Simulation summary

HSE06-D3(BJ)//r²SCAN+rVV10 gives the reaction GeH3Cl(g) → GeH3* + Cl* (dissociative adsorption; the two halves go to facing atoms of two dimer rows) at whichever two nearby dimer atoms give the lowest path (bare Si and bare Si) on clean Si(001)-2x1 (2.36 nm² cell) (remark: not checked against measurements; a state with two lone dangling bonds may have a lower, spin-polarized form) an overall reaction energy, from the separated reactants to the product of -2.50 eV.
HSE06 + Boltzmann transport with a constant mean free path predicts that Y6Pt13Ga4 (Im-3m) (r2SCAN structure) (remark: not checked against measurements) has a three-axis-averaged transverse orbital Δρ/ρ(0) at Bℓ = 100 T nm (ℓ the mean free path) of 2.5 %, a three-axis-averaged transverse orbital Δρ/ρ(0) at Bℓ = 1000 T nm (ℓ the mean free path) of 55 %, a three-axis-averaged longitudinal orbital magnetoresistance at Bλ = 100 T·nm of 1.0 % and a three-axis-averaged longitudinal orbital magnetoresistance at Bλ = 1000 T·nm of 24 %.
scalar-relativistic CCSD(T) gives an isolated system of one neutral yttrium atom and one neutral cadmium atom (lowest electronic state found, relative to the separate atoms) (remark: not checked against measurements) an E$_{int}$ at R = 1.6 Å of 21.32 eV, an E$_{int}$ at R = 1.8 Å of 10.86 eV, an E$_{int}$ at R = 2 Å of 5.653 eV, an E$_{int}$ at R = 2.2 Å of 2.963 eV, an E$_{int}$ at R = 2.6 Å of 0.571 eV and an E$_{int}$ at R = 2.8 Å of 0.134 eV.
r²SCAN+rVV10 with PBEsol's Born charges and ε∞ gives anatase TiO$_{2}$:Y,Cl (1 Y replacing Ti, 1 Cl replacing O, 8-formula-unit cell) (lowest arrangement found, stress-free, space group Cm, the ideal anatase cell's axes a ≤ b, single domain at 0 K and fixed strain) (remark: this method missed its lab check; a very soft mode makes the permittivity uncertain along one axis; functionals disagree over twofold along one direction; functionals give different space groups; the cell is polar, so this may be a frozen ferroelectric's response) a lowest principal value of the static dielectric constant κ of 23.8, an intermediate principal value of the static permittivity tensor of 43.7 and a largest principal zero-frequency dielectric constant of 210.
transition-state theory on rev-vdW-DF2//r²SCAN+rVV10 gives the reaction Mo(NtBu)2(NMe2)2 → Mo(NtBu)2(NMe2)* + NMe2* (Mo(NtBu)2(NMe2)2 = bis(tert-butylimido)bis(dimethylamido)molybdenum) at a full inhibitor layer of aniline (bound by aniline → C6H6N* + ½ H2; 2.6 per nm²), less one molecule per cell, on clean Mo(110) (1.54 nm² cell, gas at 10 Pa) (remark: not checked against measurements; an unconfirmed saddle; with estimated vibrations) a log10[k(250 °C)/s⁻¹] for the adsorbed precursor state reacting of 5.7.
ωB97X-D3(BJ) predicts that gaseous AlH(SMe) (name: hydrido(methanethiolato)aluminium) has an Al–H distance (center to ligand) of 1.596 Å, a r(Al-S) of 2.175 Å and a hydrogen–aluminum–sulfur angle of 114 °.
LDA + Kubo-Greenwood on PBEsol geometries gives non-crystalline YAl (melt-quenched, atoms at rest) (remark: the same calculation in r2SCAN missed its lab check on glasses; even the perfect host changes shape in PBEsol, so it may not keep this structure; a learned potential made the glass) an electrical resistivity in the T → 0 limit of 194 μΩ·cm.
r2SCAN gives w-ZnO:Be with Be at 25% of cation sites ((0001) film at -2% biaxial strain, one quasi-random Zn36Be12O48 cell, single domain) (remark: the same calculation in r2SCAN+rVV10 missed its lab check; linear only in small strains) an effective d$_{33}$ of a film clamped by its substrate, along the film normal of 2.21 pm/V.
r2SCAN gives polar orthorhombic (Pca21) Hf$_{0.5}$Zr$_{0.5}$O$_{2}$ with Sc on 3.12% of the cation sites and P on 3.12% of the cation sites (stress-free, one quasi-random Hf15Zr15ScPO64 cell) a tr(ε^S)/3 (static, relative) of 24.0, a static dielectric constant along the long a axis at fixed strain of 20.5, a clamped static relative permittivity along b of 25.2 and a static dielectric tensor component ε$_{33}$ at fixed strain, with 3 along the polar axis c of 26.4.
r2SCAN gives an N vacancy near the interface of Si3N4 on the polar faces of Al0.25Ga0.75N (4.0 Å into the amorphous Si3N4 from interface 2, the N face, (000-1), of Al0.25Ga0.75N against Si3N4, at a site bonded to 3 Si) (remark: one site in one model; the defect moves or rebonds away from this site; the same calculation in HSE06 missed its lab check) a thermodynamic charge transition level ε(+1/-1) referenced to the Al$_{0.25}$Ga$_{0.75}$N valence band maximum of 2.73 eV.
optB88-vdW//rev-vdW-DF2 predicts that CCHCH(O)CCC* on Ru(10-11) (remark: the same calculation in rev-vdW-DF2 missed its lab check) has a formation energy taking CH$_{4}$(g), H$_{2}$O(g) and H$_{2}$(g) as reference states of 6.75 eV.
RPBE//r²SCAN+rVV10 gives the ligand transfer F* + AlCl(CH3)2 → CH3* + AlFCl(CH3), which hands CH3 to a top Al atom (originally bonded to 5 F) on α-AlF$_{3}$(01-12), five-coordinated site (1.92 nm² cell) (remark: r2SCAN+rVV10 missed its lab check on barriers; a higher saddle may lie on the way; the saddle may be that of another motion) an energy barrier from the adsorbed state of 1.10 eV, a TS energy relative to separated reactants of 0.11 eV, a reverse barrier height referenced to the adsorbed products of 0.36 eV and an effective activation energy E$_{a}$,eff (largest uphill climb from any state to a later one, desorption included) of 1.93 eV.